| compound | symmetry | theory | remark | result |
|---|---|---|---|---|
| Ga<sub>2</sub>PdIr | #123 | r²SCAN | - | CIELAB lightness 76; CIELAB a* (+ red, − green) -2; CIELAB yellow-blue coordinate b* 6; metric chroma C*<sub>ab</sub> 6 |
| GaZn<sub>4</sub>Cu<sub>3</sub> | #51 | r²SCAN | - | CIELAB lightness 87; CIELAB a* (+ red, − green) 0.00; CIELAB yellow-blue coordinate b* -3; metric chroma C*<sub>ab</sub> 3 |
| SmPrCs<sub>2</sub>Se<sub>4</sub> | #10 | HSE06 | 4f levels left out | computed minimum direct band gap 2.55 eV |
| InPtHfLi | #216 | r²SCAN | - | ΔE(VB1–VB2) 0.32 eV |
| In<sub>4</sub>Ag<sub>2</sub>Zr<sub>3</sub> | #12 | r²SCAN | - | imaginary part of the interband dielectric function at 3 eV 16; imaginary part of the interband dielectric function at 5 eV 12 |
| AlGaRh<sub>4</sub>Co<sub>2</sub> | #123 | r²SCAN | - | average Bader charge of Co 0.45 e; average Bader charge of Rh -0.89 e; average Bader charge of Ga 0.61 e; average Bader charge of Al 2.03 e |
| TcCsF<sub>5</sub> | #26 | r²SCAN | - | average Bader charge of Cs 0.96 e; average Bader charge of Tc 2.40 e; average Bader charge of F -0.67 e |
| Ba2InO | Cmcm | r2SCAN+rVV10 | - | Ba 5d contribution to N(E<sub>F</sub>) in states per eV per Ba atom 0.42; In 5s contribution to N(E<sub>F</sub>) in states per eV per In atom 0.025; In 5p contribution to N(E<sub>F</sub>) in states per eV per In atom 0.30; O 2p contribution to N(E<sub>F</sub>) in states per eV per O atom 0.017 |